Computed values

Task: estimate the r²SCAN+rVV10 result for Pb2CoWO6 (C2/m).
Answer: net magnetic moment μ 0.0 μ_B/atom

Task: estimate the r²SCAN+rVV10 result for SmInS3 (Pnma) (remark: 4f moments left out).
Answer: net magnetic moment μ 0.0 μ_B/atom

Q: What does r²SCAN+rVV10 give for Cd(SeH)Br (P63mc)?
A: The net magnetic moment μ is 0.0 μ_B/atom.

Task: estimate the r2SCAN result for TaBe (Cmcm).
Answer: net magnetic moment μ 0.0 μ_B/atom

Q: What does PBEsol give for Ti4Zn3Ga (Pmmm)?
A: The net magnetic moment μ is 0.0 μ_B/atom.

Task: estimate the r²SCAN+rVV10 result for MgAl2O4 spinel (Fd-3m).
Answer: net magnetic moment μ 0.0 μ_B/atom

Task: estimate the r2SCAN result for Pb2VO2(SeO3)2Cl (P21).
Answer: net magnetic moment μ 0.0 μ_B/atom

Q: What does r²SCAN+U give for BeCr2O4 (Pnma)?
A: The net magnetic moment μ is 0.0 μ_B/atom.

Q: What does r2SCAN give for YInN2 (Pmma)?
A: The net magnetic moment μ is 0.0 μ_B/atom.

Q: What does r2SCAN give for CaRh (Pm-3m)?
A: The net magnetic moment μ is 0.0 μ_B/atom.

Q: What does r2SCAN give for Ba2CuWO6 (I4/mmm)?
A: The net magnetic moment μ is 0.0 μ_B/atom.

Task: estimate the r²SCAN+rVV10 result for CdZn4Se5 (I-4).
Answer: net magnetic moment μ 0.0 μ_B/atom